Calculated properties

At the MGGAC level, Br6ITl (P-1, #2) (remark: doubtful) shows a mh* (harmonic average over directions) of 1.238 m₀.

At the rVV10 level, C4H12Si (Pnma) shows a mh* (harmonic average over directions) of 2.085 m₀.

According to optB88-vdW, antifluorite dimagnesium carbide (-0.75% biaxial strain in the (001) plane) has a mh* (harmonic average over directions) of 0.659 m₀.

At the MS0 level, Hf2N2Se (P63/mmc, #194) (+1.6% biaxial strain in the (0001) plane) shows a mh* (harmonic average over directions) of 0.419 m₀, a ΔE vs. the undeformed cell of 7.504 meV/atom and an average in-plane stress (tensile positive) of 5.397 GPa.

At the SG4 level, FOP (P21, #4) (+1.2% uniaxial strain along [001]) (remark: doubtful) shows a mh* (harmonic average over directions) of 1.257 m₀.

According to r²SCAN+rVV10, C6H7FO3 (P1, #1) (at 1 GPa) (remark: doubtful) has a mh* (harmonic average over directions) of 6.479 m₀.

At the DFT (r2SCAN) level, Ba2MgSe2F2 (P-4m2) (remark: doubtful) shows a mh* (harmonic average over directions) of 1.213 m₀.

According to GLLB-SC, Ag2S4SiZn (Pc, #7) (at 6 GPa) has a mh* (harmonic average over directions) of 0.835 m₀.